Computed values

At the HSE06-D3(BJ)//r²SCAN+rVV10 level, the reaction O-Al(iBu)2* + H2O → O-Al(iBu)(OH)* + isobutane (co-reactant's ligand exchange; following O-H* + Al(iBu)3 → O-Al(iBu)2* + isobutane; the grafted Al is bonded to one O and one OH of the surface) on SiO2(101) (α-cristobalite, 4.9 single silanols/nm²) (1.63 nm² surface cell) (remark: r2SCAN+rVV10 missed its lab check on barriers) shows an E_act (adsorbed reactants → TS) of 0.73 eV, a transition state energy ETS referenced to the non-interacting reactants of -0.20 eV and an Ea,rev (from adsorbed products) of 1.18 eV.